First-principles data

r2SCAN gives CaCdOSe (space group P63mc) (remark: without LO-TO splitting) a highest-frequency Γ mode without LO–TO splitting of 540 cm-1.
HSE06 predicts that ZrPd2 (space group I4/mmm) (remark: without LO-TO splitting) has a highest-frequency Γ mode without LO–TO splitting of 184 cm-1.